Task: estimate the DD-PBE0 on HSE06 geometries result for Hf-site W adjacent to O-site N in ordered Hf0.5Zr0.5O2 (No. 7) (polar orthorhombic phase, Hf and Zr in alternate (001) planes, charge 0, spin 1/2, on the O site with 2 Hf and 1 Zr at a mean 2.11 Å, about C1 symmetry, nucleus: W with 1 N at 1.77 Å and 5 O at 1.99 to 2.30 Å, part of the defect and with the most spin) (remark: transition-metal guests' couplings missed their lab check; much of the isotropic part may be the PAW potential's error; the PAW potential made test molecules' isotropic parts too large; the orbital term is left out, and may be large; the isotropic part lacks core polarization).
Answer: isotropic ¹⁸³W hyperfine coupling a -204 MHz